Calculated properties

Zr4AuAg intermetallic (space group #123), (110) slab, film thickness 4.6 Å by HSE (remark: doubtful: it includes the strain energy of another functional's geometry) => surface energy 1.77 J/m2